Simulation summary

## an extra H atom in amorphous TiN, in one cell, at the highest saddle of the easiest endless path, with nearby atoms N 1.40, Ti 1.78, Ti 2.26 Å away, without zero-point energy
r2SCAN meta-GGA results
remark: not checked against measurements; for H in metallic glasses such barriers are mostly above the measured ones; a learned potential made the glass
permeability activation energy E_Φ per atom referenced to H2(g): 1.28 eV
activation barrier for diffusion: 1.97 eV

## added hydrogen atom in amorphous Ru50Ta50, single cell, highest saddle point on the lowest-barrier percolation path, Ta neighbors at 1.83, 1.85 and 1.88 Å, no ZPE correction
RPBE on rescaled r2SCAN geometries results
remark: the same calculation in r2SCAN missed its lab check on diffusion barriers; for H in metallic glasses such barriers are mostly above the measured ones; a learned potential made the glass
permeability activation energy E_Φ per atom referenced to H2(g): 0.43 eV
activation barrier for diffusion: 0.57 eV

## added nitrogen atom in amorphous WSi2, ensemble average over cells, no zero-point contribution
r2SCAN meta-GGA results
remark: not checked against measurements; for H in metallic glasses such barriers are mostly above the measured ones; a learned potential made the glass
permeability activation energy E_Φ per atom referenced to N2(g): 1.34 eV
activation barrier for diffusion: 2.23 eV

## added fluorine atom in amorphous TiSi, ensemble average over cells, no zero-point contribution
RPBE on rescaled r2SCAN geometries results
remark: not checked against measurements; a saddle's energy may be too low, if the glass itself settled; for H in metallic glasses such barriers are mostly above the measured ones; a learned potential made the glass
permeability activation energy E_Φ per atom referenced to F2(g): -0.95 eV